Computed values

Task: estimate the r²SCAN result for palladium diffusing by the vacancy mechanism in Ni3Si in Pm-3m (substitutional on the Ni site, paired with V_Ni) (remark: this method missed its lab check; an upper bound).
Answer: activation energy of diffusion at a fixed vacancy concentration 1.01 eV

Q: What does B3LYP-D4/C-PCM with no outer waters give for [Bi(C2H5O7P2)(H2O)4]⁰(aq) (roughly pentagonal bipyramidal, singlet, ligand bound by 1 alcohol O and 2 phosphoryl O, protonated at phosphoryl O ×2; ligand, in any protonation state: 1-hydroxyethane-1,1-diphosphonate)?
A: The highest harmonic wavenumber is 3834 cm-1.

Q: What does PBEsol on HSE06 geometries give for gallium-site calcium in beta-Ga2O3 (charge +1, spin 1, on the Ga site with 6 O at a mean 2.00 Å, about C1 symmetry, nucleus: Ca with 6 O at 2.16 to 2.31 Å, part of the defect, 2.31 Å from the atom with the most spin)?
A: The quadrupole coupling eQVzz/h of ⁴³Ca is -2.87 MHz and the net spin on the atom (in its Voronoi cell) is -0.003 electrons.

Q: What does DD-r2SCAN give for Hf on Si's site next to Mg on Si's site in beta-Si3N4 in P63/m (net spin 1 μB at charge -1 and 0 μB at charge -2)?
A: The transition level above valence band (-1/-2) is 2.12 eV and the transition level below conduction band (-1/-2) is 4.83 eV.

Q: What does RPBE-D3//r2SCAN+rVV10 give for O2 adsorbate on As–S-paired GaAs(100)-(2×2) (not dissociated, surface concentration 0.78E14 cm-2) (remark: not checked against measurements; at best metastable, as a reacted form is lower in r2SCAN+rVV10; a bond of the surface opens)?
A: The adsorption energy (negative if bound) is -0.81 eV.

Task: estimate the rev-vdW-DF2 result for Mo((CH3)3CN)2(N(CH3)2)2 adsorbed on Mo(110) precovered with 9.1 CO per nm² (slab area 1.75 × 10⁻¹⁴ cm² per cell) (remark: this method missed its lab check on clean surfaces).
Answer: adsorption energy (negative if bound) -1.23 eV

Task: estimate the dielectric-dependent range-separated hybrid r2SCAN result for vanadium on Mo's site beside O on S's site in free-standing monolayer 2H-MoS2 (remark: a charge is only barely stable; such values missed their lab check).
Answer: transition level above valence band (+1/0) 0.14 eV, transition level below conduction band (+1/0) 2.62 eV and transition level relative to the vacuum level (+1/0) -6.52 eV

Task: estimate the r²SCAN result for aluminum-site ruthenium in Ga3AlP4 in P-43m (ordered alloy) (remark: the spin is unsure).
Answer: unpaired electrons (charge +1) 0.0, unpaired electrons (charge 0) 1, unpaired electrons (charge -2) 3, local moment on the Ru atom (charge 0, in its PAW sphere) 0.47 μB and local moment on the Ru atom (charge -2, in its PAW sphere) 1.49 μB